| compound | symmetry | functional | remark | result |
|---|---|---|---|---|
| ordered Mg₀.₂₅Zn₀.₇₅Se₀.₂₅Te₀.₇₅ | R3m | r2SCAN | - | orientationally averaged effective hole mass (harmonic average) 0.284 m_e |
| Al₄As₄SZn | R3m | r2SCAN | - | orientationally averaged effective hole mass (harmonic average) 0.338 m_e |
| F₆LaRh | R3̄ | rev-vdW-DF2 | doubtful: it relaxed to a cell whose proportions differ from the given one's by over 8% | orientationally averaged effective hole mass (harmonic average) 4.591 m_e |
| AlNbO₆Sr₂ | P4/mmm | r2SCAN | doubtful | orientationally averaged effective hole mass (harmonic average) 1.265 m_e |
| Cd3SbBr3 | Pm | PBEsol+D3(BJ) | - | orientationally averaged effective hole mass (harmonic average) 0.183 m_e |
| PbAlBHfSe6 | R3 | r2SCAN | doubtful | orientationally averaged effective hole mass (harmonic average) 0.653 m_e |
| AuAlSe2 | Pccm | rVV10 | doubtful | orientationally averaged effective hole mass (harmonic average) 0.343 m_e |
| AsOScZn | R3̄m | r2SCAN+D3(BJ) | - | orientationally averaged effective hole mass (harmonic average) 0.289 m_e |
| Ba₆Se₅Te₃Zr | Fmm2 | LDA | - | orientationally averaged effective hole mass (harmonic average) 0.530 m_e |
| BaNa₂S₂ | P3̄m1 | WC | - | orientationally averaged effective hole mass (harmonic average) 0.933 m_e |
| CsFRb₂Te | P4/mmm | TASK | - | orientationally averaged effective hole mass (harmonic average) 0.847 m_e |
| Cd₂MnS₃ | P6₃mc | PBEsol | not the ground state | orientationally averaged effective hole mass (harmonic average) 0.401 m_e; G_VRH 16.56 GPa; Young's modulus (Voigt–Reuss–Hill average) 45.67 GPa; single-crystal elastic constant C11 86.17 GPa; single-crystal elastic constant C12 54.28 GPa; single-crystal elastic constant C13 46.89 GPa |